| Formula | Space group | Functional | V/N [Å^3/atom] |
|---|---|---|---|
| Cs2CrF5 | P4/mmm | r²SCAN | 21 |
| IrPd₂ | I4/mmm, tetragonal | r²SCAN | 15 |